Calculated properties

Ca<sub>2</sub>Mg<sub>2</sub>Ag<sub>3</sub>AuZn<sub>2</sub> (C2) / r2SCAN / Au–neighbour distance averaged over the 5 closest atoms 2.705 angstrom / Ag–neighbour distance averaged over the 5 closest atoms 2.722 angstrom